Simulation summary

anisotropic Eliashberg theory in r2SCAN run on Rh3SmB2 (space group P6/mmm) finished: T_c (anisotropic Eliashberg, r2SCAN) = 5.2 K
anisotropic Eliashberg theory in r2SCAN run on Al2Li3 (space group R-3m) finished: T_c (anisotropic Eliashberg, r2SCAN) = 0.0 K